{"formula": "otherwise H-saturated Si(110) surface", "case": "band of the Ge-H stretch of GeH3 bonded to Si (one mode per cell) at the reacting site after the step GeH4(g) → GeH3* + H* (at two bonded surface atoms (bare Si and bare Si)), 1.3 nm² per periodic cell", "xc": "rev-vdW-DF2", "remark": "the product may have lower forms", "mean length of the bonds involved in the stretch [Å]": 1.536}
{"formula": "aqueous oxidation of the Si-Ge bond of SiH2(GeH3)-GeH3 (a cluster model of SiGe) by peracetic acid with HF", "case": "3 more explicit waters, c(etchant) = 1 mol/L, etchant preassembled, oxidation in one step", "xc": "r2SCAN-D4/SMD//B3LYP-D4", "remark": "this method missed its lab check; ωB97M-V's barriers for Ge and SiGe are far above those from measured etch rates", "Gibbs free energy barrier at 25 °C (largest rise from the reactants or any preceding minimum) [kJ mol⁻¹]": 81.5, "log10(k_Eyring/s⁻¹) per bond at 25 °C with 1 mol/L pre-associated etchant": -1.5}
{"formula": "surface reaction HCOOH_ads → HCOO_ads + H_ads on Rh(111) with 9.9 × 10¹⁴ cm⁻² of preadsorbed CO", "case": "slab cell with a surface area of 1.01 nm²", "xc": "r2SCAN+rVV10//rev-vdW-DF2", "remark": "not checked against measurements; the slab's lower magnetic state isn't used", "energy of reaction with all species adsorbed separately [eV]": 0.15}
{"formula": "aqueous reaction in which F⁻ breaks the Ge-Ge bond of the Ge model cluster GeHF2-GeH3", "case": "extra explicit waters: 3, etchant: 1 M, mechanism: associative", "xc": "ωB97M-V/SMD//B3LYP-D4", "remark": "this method missed its lab check", "Gibbs energy change ΔG for forming the prereaction complex from the separated reactants at 25 °C [kJ mol⁻¹]": 37.0, "Gibbs free energy at 25 °C of adduct intermediate Int1 referenced to the infinitely separated reactants [kJ mol⁻¹]": 8.0, "ΔG_TS2 relative to the free reactants (Ge-O bond forming, T = 25 °C) [kJ mol⁻¹]": 61.7, "G(INT2, adduct) − G(separated reactants) at 25 °C [kJ mol⁻¹]": 57.4, "Gibbs energy of the third transition state relative to the separated reactants (Ge-Ge breaks, 25 °C) [kJ/mol]": 125.5, "free-energy change for forming the third intermediate (cleaved bond, new group at the reaction centre) from the separated reactants at 25 °C [kJ mol⁻¹]": 111.1}
{"formula": "one-layer-thick 2D MoS2", "case": "one impact of a neutral 15 eV Ar atom, incident along the normal, aimed at a point 0.1 Å from the middle of the widest gap between the top atoms, on a line that passes 1.73 Å from S at the top and 1.87 Å from S at the top, slab at 0 K, at the moment of the greatest force on the projectile", "xc": "r2SCAN+rVV10 on r2SCAN geometries", "remark": "not checked against measurements; one trajectory, not a mean", "E_pot relative to the resting slab plus the isolated projectile [eV]": 8.30}
{"formula": "gas-phase EI fragmentation pathway TiH2Cl + e⁻ → TiH2 + Cl⁺ + 2e⁻", "xc": "B2GP-PLYP-D3(BJ)//ωB97X-D3(BJ)", "remark": "not checked against measurements", "thermochemical threshold at 0 K [eV]": 17.60}
{"formula": "beta-Si3N4", "sg": "P6_3/m", "case": "B-P pair (B_Si–P_Si), charge +1, spin 1/2, about C1 symmetry, nucleus: Si with 4 N at 1.72 to 1.82 Å, 1.82 Å from the atom with the most spin", "xc": "DD-PBE0 on HSE06 geometries", "remark": "the isotropic part lacks core polarization", "²⁹Si Fermi contact term [MHz]": 26.7, "b(²⁹Si) (A∥ = a + 2b) [MHz]": 0.29}
{"formula": "the reaction SiF4* → SiF3* + F* on Si-terminated tetragonal MoSi2(112)", "xc": "harmonic transition-state theory on optB88-vdW//rev-vdW-DF2", "remark": "the same calculation in rev-vdW-DF2 missed its lab check on barriers; DFT didn't follow the whole path", "log10 of the forward rate constant in s⁻¹ at 200 °C": 3.3, "log10 of the forward rate constant in s⁻¹ at 300 °C": 4.7, "log10 of the forward rate constant in s⁻¹ at 400 °C": 5.7, "300 °C reverse rate constant per site at unit coverages, log10(k/s⁻¹)": -3.5, "log10 of the reaction probability per gas-surface collision at 300 °C": -7.9}
{"formula": "polar orthorhombic (Pca21) ZrO2 with Ba on 3.12% of the cation sites and compensating vacancies on 1.56% of the O sites", "case": "(111) film at -1% biaxial strain, one quasi-random Zr31BaO63 cell", "xc": "LDA", "remark": "not checked against measurements", "mean strain-clamped static permittivity, electronic plus ionic": 24.3, "static relative permittivity ε_r along the film normal at constant strain": 25.0, "mean electronic dielectric constant": 5.48, "low-frequency dielectric constant along [100], the long axis, at constant strain": 21.1, "constant-strain static dielectric constant, b-axis component": 25.2, "ε_33^S (static, polar axis c)": 26.6}
{"formula": "α-cristobalite SiO2(101) surface with 4.9 F atoms per nm²", "case": "O atom (bonded to O and Si of the surface) of adsorbed atomic O, adsorption density 0.61 nm⁻²", "xc": "PBEsol ΔSCF on r2SCAN+rVV10 geometries", "remark": "its lab check passed, but had no case like this; a bond of the surface opens; less sure, as electrons probably drifted into a level that the hole pulls down", "O 1s XPS binding energy referred to the vacuum level of the surface before adsorption and calibrated to a single measured peak [eV]": 540.12, "E_B(O 1s) − E_B(substrate O 1s) [eV]": 1.19}
{"formula": "the C2/m CuAl(010) / 7.4 F atoms per nm² / C2/m CuAl(010) junction", "case": "listed from the bottom up, close-packed rows parallel", "xc": "PBEsol + Landauer transport", "remark": "the same calculation in r2SCAN missed its lab check on sharp joins of pure metals; an idealized interface; a lower structure may exist", "RA [fΩ m²]": 1.11, "mean electron reflectivity [%]": 41.6, "area-normalized Landauer conductance [×10¹⁵ S/m²]": 0.3736}
{"formula": "Si0.5Ge0.5(100)-(2×1) surface, each dimer atom capped by one H", "case": "etch step (*Ge)2(*SiH)GeH + H(g) → (*Ge)(*SiH)GeH2 + *Ge• (H• breaking the Ge-Ge back bond), 1.22 nm² slab cell", "xc": "r2SCAN+rVV10", "remark": "not checked against measurements; one random arrangement of the alloy", "reaction energy from the separated reactants to the product [eV]": -1.07}